First-principles data

According to MS-PBEl, GaMnSc2C (C2/m, #12) has a density of states within about 0.4 eV of the Fermi level of 0.370 states/eV per atom.

At the HSE06 hybrid DFT level, a neutral Nb vacancy (site 1 of 3) in Nb5Ir7 (Pmm2) (24-atom cell) shows a density of states within about 0.4 eV of the Fermi level of 0.607 states/eV per atom.